Task: estimate the TASK result for an O vacancy near the interface of amorphous Al2O3 on β-Ga2O3(-201) (3.4 Å into the amorphous Al2O3 from interface 1, at a site bonded to 3 Al) (remark: one site in one model; shallow levels aren't counted; a lower structure may be missing).
Answer: most stable charge state q with Fermi level at the valence-band maximum of β-Ga2O3 2 e and stable defect charge with Fermi energy at the conduction band bottom of β-Ga2O3 0.00 e